Computed values

Calculations on MgAg8Ga4 (C2/m) with DFT-r2SCAN yield a reflectance (450 nm) of 68 %, a reflectance (550 nm) of 72 %, a reflectance (633 nm) of 74 % and a reflectance (650 nm) of 74 %.
Calculations on intermetallic La2Rh2Ir5 (R-3m) with DFT-r2SCAN yield a reflectance (450 nm) of 59 %, a reflectance (550 nm) of 65 %, a reflectance (633 nm) of 67 % and a reflectance (650 nm) of 67 %.
Calculations on intermetallic YRh2Ga2 (P4/nmm) with DFT-r2SCAN yield a reflectance (450 nm) of 56 %, a reflectance (550 nm) of 54 %, a reflectance (633 nm) of 54 % and a reflectance (650 nm) of 55 %.
With DFT-r2SCAN, we obtain for Ca2Pt6Sb (calcium platinum antimonide) (C2/m) a reflectance (450 nm) of 52 %, a reflectance (550 nm) of 54 %, a reflectance (633 nm) of 60 % and a reflectance (650 nm) of 61 %.
Calculations on intermetallic Ni2InGa5 (Immm) with DFT-r2SCAN yield a reflectance (450 nm) of 56 %, a reflectance (550 nm) of 64 %, a reflectance (633 nm) of 67 % and a reflectance (650 nm) of 66 %.
With DFT-r2SCAN, we obtain for intermetallic Ta4Nb5Au (P4/mmm) a reflectance (450 nm) of 49 %, a reflectance (550 nm) of 55 %, a reflectance (633 nm) of 62 % and a reflectance (650 nm) of 64 %.
With DFT-r2SCAN, we obtain for In2Ta2NbSe6 (indium tantalum niobium selenide) (R32) a reflectance (450 nm) of 37 %, a reflectance (550 nm) of 36 %, a reflectance (633 nm) of 32 % and a reflectance (650 nm) of 32 %.
With DFT-r2SCAN, we obtain for Y4Ni2InSi4 (yttrium nickel indium silicide) (C2/m) a reflectance (450 nm) of 47 %, a reflectance (550 nm) of 51 %, a reflectance (633 nm) of 52 % and a reflectance (650 nm) of 52 %.
Calculations on Au2PdSn (I-4m2) with DFT-r2SCAN yield a reflectance (450 nm) of 52 %, a reflectance (550 nm) of 59 %, a reflectance (633 nm) of 63 % and a reflectance (650 nm) of 64 %.
With DFT-r2SCAN, we obtain for intermetallic YGa2Bi (P4/mmm) a reflectance (450 nm) of 69 %, a reflectance (550 nm) of 74 %, a reflectance (633 nm) of 74 % and a reflectance (650 nm) of 73 %.
Calculations on CePd2Ge2 (cerium palladium germanide) (I4/mmm) with DFT-r2SCAN yield a reflectance (450 nm) of 35 %, a reflectance (550 nm) of 49 %, a reflectance (633 nm) of 56 % and a reflectance (650 nm) of 58 %.
Calculations on intermetallic Ba2Ag12Al5 (R-3m) with DFT-r2SCAN yield a reflectance (450 nm) of 61 %, a reflectance (550 nm) of 63 %, a reflectance (633 nm) of 67 % and a reflectance (650 nm) of 68 %.